Simulation summary

formula	case	functional	remark	result
amorphous Si3N4 with 4.3 NH2 and 4.3 NH per nm²	BCl3 adsorbed, 1.16 nm² cell	r2SCAN+rVV10	includes a surface proton's move; one patch of a glass that a learned potential made; the slab has a lower form	change in the cell's dipole moment on adsorption (positive if its positive end points outward) -1.03 e Å; adsorption-energy ZPE correction 0.10 eV; harmonic adsorption entropy at 250 °C and 1 bar -178 J/(mol K)
SiO2 (amorphous, Si-CH3 surface density 4.1/nm²)	tricarbonyl(trimethylenemethane)ruthenium adsorbed, 1.45 nm² surface unit cell	r2SCAN+rVV10	one patch of a glass that a learned potential made; the slab may have a lower form	change in the cell's dipole moment on adsorption (positive if its positive end points outward) -0.02 e Å; adsorption-energy ZPE correction 0.01 eV; harmonic adsorption entropy at 250 °C and 1 bar -170 J/(mol K)
a-Al2O3 with an OH site density of 7.2 sites/nm²	acetic acid adsorbed, 1.11 nm² surface unit cell	r2SCAN+rVV10	includes a surface proton's move; one patch of a glass that a learned potential made; the slab has a lower form	change in the cell's dipole moment on adsorption (positive if its positive end points outward) 0.39 e Å; adsorption-energy ZPE correction 0.02 eV; harmonic adsorption entropy at 250 °C and 1 bar -194 J/(mol K)
pristine (100) surface of TiN	hexanethiol adsorbed, 1.16 nm² surface unit cell	r2SCAN+rVV10	crowded by its periodic images	change in the cell's dipole moment on adsorption (positive if its positive end points outward) 0.33 e Å; ΔWF upon adsorption -0.52 eV; adsorption-energy ZPE correction 0.01 eV; harmonic adsorption entropy at 250 °C and 1 bar -199 J/(mol K)
bare W(110)	1,2-ethanedithiol adsorbed, 1.13 nm² cell	r2SCAN+rVV10	-	change in the cell's dipole moment on adsorption (positive if its positive end points outward) 0.93 e Å; ΔWF upon adsorption -1.50 eV; adsorption-energy ZPE correction 0.06 eV; harmonic adsorption entropy at 250 °C and 1 bar -217 J/(mol K)
bare amorphous HfO2	tetrakis(ethylmethylamido)hafnium adsorbed, 1.19 nm² cell	r2SCAN+rVV10	crowded by its periodic images; one patch of a glass that a learned potential made; the adsorbed molecule has a nearly broken bond	change in the cell's dipole moment on adsorption (positive if its positive end points outward) 0.28 e Å; adsorption-energy ZPE correction 0.07 eV; harmonic adsorption entropy at 250 °C and 1 bar -277 J/(mol K)
bare Cu(111)	(dimethylamino)trimethylsilane adsorbed, 0.88 nm² cell	r2SCAN+rVV10	-	change in the cell's dipole moment on adsorption (positive if its positive end points outward) 0.65 e Å; ΔWF upon adsorption -1.33 eV; adsorption-energy ZPE correction 0.00 eV; harmonic adsorption entropy at 250 °C and 1 bar -189 J/(mol K)
bare Mo(110)	butyl(dimethylamino)dimethylsilane adsorbed, 1.12 nm² cell	r2SCAN+rVV10	crowded by its periodic images	change in the cell's dipole moment on adsorption (positive if its positive end points outward) 0.90 e Å; ΔWF upon adsorption -1.48 eV; adsorption-energy ZPE correction -0.04 eV; harmonic adsorption entropy at 250 °C and 1 bar -230 J/(mol K)
Cu2O(100) with a bridging OH density of 5.6 nm⁻², as a model of the native oxide on Cu	bis(cyclopentadienyl)dimethylhafnium adsorbed, 1.43 nm² surface unit cell	r2SCAN+rVV10	-	change in the cell's dipole moment on adsorption (positive if its positive end points outward) 0.10 e Å; adsorption-energy ZPE correction 0.01 eV; harmonic adsorption entropy at 250 °C and 1 bar -184 J/(mol K)
Si(110) slab with one H adsorbed on each Si atom of the top layer	BCl3 adsorbed, 1.25 nm² surface unit cell	r2SCAN+rVV10	-	change in the cell's dipole moment on adsorption (positive if its positive end points outward) -0.01 e Å; adsorption-energy ZPE correction 0.01 eV; harmonic adsorption entropy at 250 °C and 1 bar -138 J/(mol K)
hydroxylated m-ZrO2(-111) with 4.5 bridging OH/nm²	H2O adsorbed on a full inhibitor layer of butanal (bound by butanal + H* → C4H9O*; 3.0 per nm²), 1.33 nm² surface unit cell	r2SCAN+rVV10	-	change in the cell's dipole moment on adsorption (positive if its positive end points outward) 0.06 e Å; adsorption-energy ZPE correction 0.12 eV; harmonic adsorption entropy at 250 °C and 1 bar -159 J/(mol K)
AlN(0001), with NH2 on three in four of the top Al atoms and NH3 on the rest	butanethiol adsorbed, 1.00 nm² cell	r2SCAN+rVV10	the polar slab has an unscreened field	change in the cell's dipole moment on adsorption (positive if its positive end points outward) -0.11 e Å; adsorption-energy ZPE correction 0.03 eV; harmonic adsorption entropy at 250 °C and 1 bar -170 J/(mol K)
amorphous TiO2 with 4.1 OH per nm²	butanal adsorbed, 1.46 nm² cell	r2SCAN+rVV10	one patch of a glass that a learned potential made	change in the cell's dipole moment on adsorption (positive if its positive end points outward) 0.31 e Å; adsorption-energy ZPE correction 0.06 eV; harmonic adsorption entropy at 250 °C and 1 bar -182 J/(mol K)
clean Pt(111) surface	pyridine adsorbed, 1.07 nm² surface unit cell	r2SCAN+rVV10	its electronic state is in doubt	change in the cell's dipole moment on adsorption (positive if its positive end points outward) 0.66 e Å; ΔWF upon adsorption -1.12 eV; adsorption-energy ZPE correction 0.00 eV; harmonic adsorption entropy at 250 °C and 1 bar -209 J/(mol K)
a-Ta2O5 with an OH site density of 4.7 sites/nm²	(1-ethyl-1,4-cyclohexadiene)(ethylbenzene)ruthenium adsorbed, 1.27 nm² surface unit cell	r2SCAN+rVV10	one patch of a glass that a learned potential made; the slab has a lower form	change in the cell's dipole moment on adsorption (positive if its positive end points outward) 0.03 e Å; adsorption-energy ZPE correction 0.04 eV; harmonic adsorption entropy at 250 °C and 1 bar -203 J/(mol K)
clean Co(0001) surface	HfCl4 adsorbed, 0.84 nm² surface unit cell	r2SCAN+rVV10	-	change in the cell's dipole moment on adsorption (positive if its positive end points outward) 0.14 e Å; ΔWF upon adsorption -0.29 eV; adsorption-energy ZPE correction 0.00 eV; harmonic adsorption entropy at 250 °C and 1 bar -169 J/(mol K)